With r²SCAN+rVV10, we obtain for trigonal AgNi2InSb (space group #156) a computed band gap Eg of 0.00 eV.

With r²SCAN, we obtain for Al5InP2As4 (space group P3m1) (-1% uniaxial strain along [1-100]) a hole effective mass (harmonic mean over directions) of 0.319 mₑ, an elastic strain energy of 0.838 meV/atom and a uniaxial tensile stress (negative in compression) of -1.159 GPa.

Calculations on rhombohedral Hf4Mo (space group #166) with r²SCAN yield a bulk modulus of 126 GPa.

Calculations on cubic CN (space group #216) with PET-OMAD-S (machine-learned potential) yield an E − E(Pnnm) of 1344 meV/atom.

Calculations on monoclinic Zn2Ge2Sb3P (space group #5) with LDA (remark: doubtful: it includes the strain energy of another functional's geometry) yield a formation energy per atom of 0.00 eV atom⁻¹.

With SevenNet-l3i5 (machine-learned potential), we obtain for orthorhombic LaCoIn4 (space group #63) a lowest optical phonon frequency at Γ (imaginary shown as negative) of 42.73 cm⁻¹.

With r²SCAN, we obtain for rhombohedral Sr3As2O8 (space group #166) a ρ_calc of 4.929 g/cm3, an average nearest-neighbour interatomic distance of 1.874 Å, a length of lattice vector a of 5.601 Å, a lattice parameter c of 20.11 Å and an As-site bond length averaged over the 4 nearest neighbours of 1.698 Å.

With GFN1-xTB (tight binding), we obtain for monoclinic Pb5SSe4 (space group #12) ((001) biaxial strain, ε = -1%) a V/N of 25.1 Å^3/atom.

Calculations on monoclinic BaBiO3 (space group C2/m) with HSE yield a computed minimum direct band gap of 1.994 eV.

With r²SCAN, we obtain for Cr5Ni3 (space group Cmmm) an electronic DOS in a window of about ±0.2 eV centered on the Fermi energy of 0.948 states/eV per atom, a G_VRH of 82.08 GPa, a VRH Young's modulus of 223.1 GPa, a Poisson's ratio (Voigt–Reuss–Hill average) of 0.359, a polycrystalline longitudinal sound velocity of 6.711 km/s and a speed of sound (shear waves, polycrystal) of 3.150 km/s.

Calculations on tetragonal TiFeN (space group #129) (udud magnetic order) with sX-LDA yield a computed band gap Eg of 0.00 eV.

With rSCAN, we obtain for hexagonal RbLa2TlSe4 (space group #187) a V/N of 33.3 Å^3/atom.

Calculations on rhombohedral CsNa2Bi (space group #160) with SevenNet-0 (machine-learned potential) yield a lowest optical phonon frequency at Γ (imaginary shown as negative) of 42.88 cm⁻¹.

With r²SCAN, we obtain for Na2BaIrO4 (space group I-4m2) a total magnetic moment per atom of 0.00 μB per atom.

With OFR2, we obtain for tetragonal FePt2 (space group #141) (remark: not the ground state) an electronic DOS in a window of about ±0.4 eV centered on the Fermi energy of 0.884 states/eV per atom and a highest spin magnetic moment among all atomic sites of 3.158 μB.

Calculations on orthorhombic Nb15V (space group #65) with WC yield an electronic DOS in a window of about ±0.4 eV centered on the Fermi energy of 1.437 states/eV per atom.